First-principles data

compound; space group; case; theory; theoretical direct gap Eg,dir [eV]
SiGe; P3m1; at 2 GPa; GW (G0W0 from PBE); 1.098